Crystal; System; Functional; Remark; Stiffness matrix element C11 [GPa]; Stiffness matrix element C22 [GPa]; Stiffness matrix element C33 [GPa]; Stiffness matrix element C23 [GPa]; Stiffness matrix element C13 [GPa]; Stiffness matrix element C12 [GPa]
polar orthorhombic (Pca21) Hf0.5Zr0.5O2 with Y on 6.25% of the cation sites and compensating vacancies on 1.56% of the O sites; (001) film at -1% biaxial strain, one quasi-random Hf15Zr15Y2O63 cell, single domain, axis 1 the long one and 3 along the polarization as counted from fluorite; r2SCAN+rVV10; not checked against measurements; 409; 391; 397; 137; 130; 175